Computed values

Compound & Space group & Theory & Remark & net magnetic moment μ [Bohr magnetons per atom] \\
\hline
half-Heusler ZrNiSn & F-43m & DFT (r2SCAN) & - & 0.0 \\
Ti3AlN & Pm-3m & DFT (PBEsol) & - & 0.0 \\
CaLaAl3O7 & P21 & hybrid DFT (HSE06) & - & 0.0 \\
Fe$_{7}$Ge$_{4}$ & Cmcm, No. 63 & DFT (r2SCAN) & the magnetic order is undecided & 1.1 \\
Na3CuO2 & P42/mnm & DFT (r2SCAN) & - & 0.0 \\
orthorhombic molybdenum digermanide & - & r2SCAN+rVV10 & - & 0.0 \\
Ca$_{3}$Fe$_{3}$SbSi$_{2}$O$_{14}$ & P321, No. 150 & r2SCAN+U+rVV10 & the magnetic order is undecided & 0.2 \\
KAgNb$_{4}$P$_{2}$S$_{20}$ & P1, No. 1 & HSEsol & - & 0.0 \\
Ba$_{4}$CaMg$_{3}$ & Pmmm, No. 47 & DFT (r2SCAN) & - & 0.0 \\
Cd$_{3}$BeO$_{4}$ & I$\bar{4}$2m, No. 121 & DFT (r2SCAN) & - & 0.0 \\
HfTe & P4/nmm, No. 129 & r2SCAN+rVV10 & - & 0.0 \\
ScTi$_{5}$N$_{4}$ & C2/m, No. 12 & DFT (r2SCAN) & - & 0.0 \\